{"compound": "CoCu3", "space_group": "R-3m", "system": "on the lattice of CoPt3", "method": "OFR2", "total magnetic moment per atom [μB/atom]": 0.48}
{"compound": "Y2AsO2", "space_group": "No. 139", "method": "HSE12s", "density of states within about 0.4 eV of the Fermi energy [states/eV per atom]": 0.136, "highest Γ-point phonon frequency of the simulation cell [cm^-1]": 656.7}